We ran r2SCAN+rVV10 on polar orthorhombic (Pca21) Hf0.5Zr0.5O2 with Dy on 18.8% of the cation sites and compensating vacancies on 4.69% of the O sites (stress-free, one quasi-random Hf13Zr13Dy6O61 cell, single domain, axis 1 the long one and 3 along the polarization as counted from fluorite) (remark: not checked against measurements; the polar phase is strongly distorted; a more distorted form of the stress-free polar phase is lower; uncertain, as one strain is very soft; functionals disagree widely) and found that its d33 is -0.6 pm/V.

When wurtzite AlN with Mg on 25% of the cation sites and Hf on 25% of the cation sites (stress-free, one quasi-random Al24Mg12Hf12N48 cell, single domain) is calculated with r2SCAN+rVV10 (remark: this method missed its lab check; uncertain, as one strain is very soft), the d33 is 48.6 pm/V, the d31 is -16.8 pm/V and the d15 is -2.5 pm/V.